DFT results

According to DFT-PBEsol, Ti<sub>4</sub>Ta<sub>7</sub>Mn [P4/mmm] has a mean atomic volume of 17 Å³/atom.
According to DFT-r2SCAN, BaZn<sub>4</sub>O<sub>5</sub> [Pmn2<sub>1</sub>] has a mean atomic volume of 13 Å³/atom.
According to HSE06 with spin-orbit coupling, Ba2Ta4Se3S5 [Pm] has a difference between the direct and fundamental band gaps (HSE06+SOC) of 0.16 eV and a decrease in the HSE06 bandgap on including SOC of 0.00 eV.
At the r2SCAN+U level, Li14Cu2Os7Ta9O48 [R3] shows a mean atomic volume of 10 Å³/atom.
According to r2SCAN+rVV10, CaCrSb [P-62m] has a ρ of 4.91 g/cm^3, a formation energy with respect to competing phases of 76 meV per atom and an atomisation energy per atom of 3.58 eV atom⁻¹.
According to DFT-r2SCAN, Sc<sub>3</sub>Ni<sub>8</sub>Zn<sub>3</sub>Al<sub>2</sub> [Pm-3m] has a modulus of elasticity in shear of 51 GPa and a Young modulus of 136 GPa.
At the DFT-r2SCAN level, K<sub>6</sub>CaSi<sub>8</sub> [Pa-3] (non-spin-polarized) shows a ρ of 1.55 g/cm^3 and an atomisation energy per atom of 3.10 eV atom⁻¹.
According to DFT-r2SCAN, a Ti<sub>2</sub>NbSn(212) slab [P4<sub>2</sub>/mmc] has a γ<sub>surf</sub> of 1.9 J m⁻².